DFT results

DFT (PBEsol) predicts that P substituting for N (next to 3 Mo and 3 W) in WMo2CrN4 [P-6m2] (1 in 16) has a density of states within about 0.4 eV of the Fermi level of 0.555 states/eV per atom.
PBEsol+U predicts that niobium-site vanadium in K2TaNbO6 [#107] (1 out of 4) (remark: doubtful: the cells may differ in a second way, such as a distortion that only some of them made, so their differences needn't come from the stated change) has a theoretical widest gap near the Fermi level of 1.920 eV and a theoretical gap between filled and empty levels of 1.920 eV. In experiments on undoped KTa0.5Nb0.5O3 (alloy), the band gap is 3.6 eV.
HISS gives the (110) surface of Mg3ZnAl [C2/m] (12.5 Å film) a work function of 3.71 eV.
HSE06 hybrid DFT predicts that a thin film exposing the (100) face of RhAs (~11 Å thick) has a density of states within about 0.2 eV of the Fermi level of 0.307 states/eV per atom.
MS2 predicts that InAlGa2P2Sb2 [#1] has a hole mass (harmonic mean over directions) of 0.205 m_e.
HSE12s predicts that the (101) surface of Ca2Mg3La [#123] (11.1 Å thick film) (remark: doubtful: it includes the strain energy of another functional's geometry) has a surface energy of 0.74 J/m².
HISS predicts that the (010) surface of CaScNi2Al4 [Amm2] (4.0 Å film) has a density of states within about 0.2 eV of the Fermi level of 0.529 states/eV per atom.
HISS+SOC predicts that the (100) surface of InGa3Al2As6 [C2] (18.2 Å film) has an ionization potential of 5.67 eV.
HSE06 hybrid DFT gives Rb substituting for Cs in Cs2CaF4 [I4/mmm] (1 in 10) a theoretical widest gap near the Fermi level of 8.169 eV and a theoretical gap between filled and empty levels of 8.169 eV.
HSE12 gives the (11-20) surface of Hf2AlC MAX phase [#194] (8.1 Å thick film) a theoretical band gap of 0.00 eV.
DFT (PBEsol) predicts that antimony-site arsenic in Ca6NiSb2 [#189] (1 out of 12) has a substitution energy of -0.13 eV.
DFT (PBEsol) predicts that SrPt2In2 [P-1] has a density of states within about 0.4 eV of the Fermi level of 0.475 states/eV per atom.
r2SCAN-L gives the (100) surface of Zr2TiO6 [#136] (7.1 Å thick film) an ionization potential of 7.42 eV.
r2SCAN meta-GGA gives barium-site sodium (12-fold site) in Ba3Ti4O9 [#166] (1 out of 6) a substitution energy of 1.49 eV.
DFT (PBEsol) gives InNbO4 [#13] a formation energy of -2.33 eV per atom.
r2SCAN meta-GGA predicts that a neutral Mo vacancy in Sc2MoCr [P4mm] (32-atom cell) has a density of states within about 0.4 eV of the Fermi level of 1.011 states/eV per atom.
DFT (PBEsol) predicts that a neutral phosphorus-on-arsenic antisite (next to 2 Al and 2 In) in In5AlP4As2 [#6] (relative to the pure elements, supercell of 24 atoms) has a formation energy of -0.09 eV.
DFT-LDA predicts that a neutral tin-on-magnesium antisite in Mg2YSnN [#123] (30-atom supercell) has a density of states within about 0.4 eV of the Fermi level of 0.139 states/eV per atom.
vdW-DF3-opt2 gives keithconnite (Pd20Te7) a density of states within about 0.4 eV of the Fermi level of 0.464 states/eV per atom.
HSE06 hybrid DFT gives the (110) surface of HfTiTaPd [#99] (4.6 Å thick film) a theoretical band gap of 0.00 eV.
r2SCAN meta-GGA gives the (110) surface of YScRhPt [P4mm] (9.4 Å film) (remark: doubtful) a density of states within about 0.2 eV of the Fermi level of 0.554 states/eV per atom.
r2SCAN meta-GGA predicts that the (10-10) surface of TiAl2 [#194] (4.4 Å thick film) has a density of states within about 0.2 eV of the Fermi level of 0.899 states/eV per atom.
DFT-LDA gives a neutral magnesium-on-chromium antisite in Mg2Cr3GaS8 [#166] (28-atom supercell) (remark: not the ground state) a net spin moment of the cell of 14 μB and a largest spin moment on one atom of 2.805 μB.
DFT (PBEsol) gives neutral carbon at an interstitial site in Ta5BGe3 [#193] (relative to the pure elements, supercell of 36 atoms) a formation energy of 2.55 eV.